According to PET-MAD-S 1.6 (machine-learned potential), Mg2CdHg2Te5 [R3m] has a bulk modulus of 37 GPa.
According to PBEsol, AlGaSc2 [Fm-3m, #225] has a bulk modulus of 82 GPa.
According to PBEsol, Ag4AlIn3Sc4 [Imm2, #44] (remark: doubtful: it relaxed to a cell whose proportions differ from the given one's by over 8%) has a bulk modulus of 86 GPa.
According to MACE-MPA-0 (machine-learned potential), AgNa2O2Rb [Pnnm, #58] has a bulk modulus of 33 GPa.